Calculated properties

| crystal | symmetry | system | method | remark | γ_surf [J/m²] | measured |
|---|---|---|---|---|---|---|
| AlSiCN | P3m1 | (11-20) slab, 6.2 Å film | PET-OMat-S (machine-learned potential) | - | 2.37 | - |
| Pt2ZnSi2 | C2/m | (1 1 0) slab, 8.2 Å film | r²SCAN | doubtful: it includes the strain energy of another functional's geometry | 1.33 | - |
| MgZnO2 | I41/amd | (001) surface, 10.6 Å film | SCAN | doubtful: it includes the strain energy of another functional's geometry | 0.97 | - |
| Sc6ZnTe2 | P-62m | (10-10) surface, 20.0 Å film | PBEsol | - | 1.04 | - |
| MgCeSn2 | I-42m | (1 0 1) slab, 13.5 Å film | MACE-MPA-0 (machine-learned potential) | - | 0.77 | - |
| MnAsSe | P2_1/c | (0 0 1) slab, 8.0 Å film | PBEsol | - | 0.85 | - |
| W | Pm-3n | (311) surface, 5.9 Å film | r²SCAN | - | 3.83 | W (Im-3m): mean surface energy = 2.9 J/m² (crystal-vapor) |
| Cs2PdH2 | Pnnm | (001) surface, 10.8 Å film | PBEsol | - | 0.19 | - |
| Nb2Co2In | P4/mbm | (1 0 0) slab, 3.5 Å film | PBEsol | - | 2.41 | - |
| MgGdAg | P-62m | (10-10) slab, 6.6 Å film | r²SCAN | not the ground state; doubtful: the cell's symmetry or starting geometry may have kept it from a lower structure | 1.42 | - |
| BaMg | P4/mmm | (1 0 1) slab, 12.1 Å film | HSE06 | doubtful: it includes the strain energy of another functional's geometry | 0.41 | - |
| BaSrZnP2 | Cmc21 | (100) surface, 4.2 Å film | PBEsol | - | 0.69 | - |